A sheet of GeSb2Se2Te2 [R3m] (2 layers) was studied in r2SCAN+rVV10 (remark: doubtful), where its E_vac − E_VBM equals 5.75 eV.
Within PBEsol, the (100) surface of Mg5ZnO6 [C2/m] (6.3 Å film) is found to have an E_vac − E_VBM of 5.06 eV.
Within TPSS, the (100) surface of In2Te5 [I4/m] (12.0 Å film) is found to have an E_vac − E_VBM of 5.42 eV.
The (11-20) face of ordered Cd0.5Hg0.5S0.5Se0.5 [R3m, #160] (6.5 Å thick layer) was studied in HSE06, where its E_vac − E_VBM equals 6.17 eV.
Within r2SCAN+rVV10, an isolated sheet of S3 Sb2 [C2/m, #12] (layer count 1) is found to have an E_vac − E_VBM of 6.30 eV.
An isolated sheet of Mo1 S1 Te1 [Cm, #8] (layer count 2) was studied in HSE06@PBE, where its E_vac − E_VBM equals 5.05 eV.
Within PBEsol, the (11-20) face of wurtzite InP (4.1 Å thick layer) is found to have an E_vac − E_VBM of 5.60 eV. As measured, InP (phase not stated) has an ionisation energy of 5.69 eV (photothreshold).
Within PBEsol, the (010) face of ordered ZnS0.6Se0.2Te0.2 [Imm2, #44] (7.9 Å thick layer) is found to have an E_vac − E_VBM of 5.16 eV.
Within vdW-DF2, the (100) face of Ge1 Hf1 O4 [Cmmm, #65] (12.9 Å thick layer) is found to have an E_vac − E_VBM of 8.05 eV.
Within LDA, an isolated sheet of Mg1 O2 Pb1 [P4mm, #99] (layer count 2) (remark: doubtful) is found to have an E_vac − E_VBM of 4.86 eV.
Within HSE06@PBE, the (11-20) face of Al2 O3 [R3m, #160] (6.0 Å thick layer) is found to have an E_vac − E_VBM of 7.98 eV.
The (010) face of ordered K0.5Li0.5AuS [Amm2, #38] (8.8 Å thick layer) was studied in PBEsol (remark: doubtful: the cells may differ in a second way, such as a distortion that only some of them made, so their differences needn't come from the stated change), where its E_vac − E_VBM equals 4.60 eV.